At the r²SCAN+rVV10 level, the band of the symmetric C-H stretch of CH3 bonded to Si (3 modes per cell) at the reacting site after the step O-H* + SiMe3(NMe2) → O-SiMe3* + HNMe2 on hydroxylated α-cristobalite SiO2(101) (single silanols, 4.9 OH/nm²) (cell covering 1.6 square nanometres) (remark: not checked against measurements; the product may have lower forms) shows an absolute IR intensity A per cell (E-field perpendicular to the surface) of 1.4 km/mol.